First-principles data

We ran AM05 on AgZn2InSe4 (I-42m) (-4.5% biaxial strain in the (001) plane) and found that its lowest optical phonon at the zone centre (negative if imaginary) is 27.67 cm⁻¹.

We ran r²SCAN+D3(BJ) on Se1 Te5 Zr3 (R3, #146) and found that its energy of formation is -1.1 eV/atom.